| formula | space group | case | functional | result |
|---|---|---|---|---|
| Ag4In4Se5S3 | P1 | -2% biaxial strain in the (001) plane | sX-LDA | computed smallest direct gap 1.185 eV |
| Nb3Co8Pt | P3m1 | - | PET-OMat-S (machine-learned potential) | formation energy -0.20 eV/atom |
| Rb2GeBr3Cl2I | Cm | - | PBEsol | mean electron effective mass 0.28 m_e |
| GeSnO2I2 | P4mm | - | rev-vdW-DF2 | formation energy -1.01 eV/atom |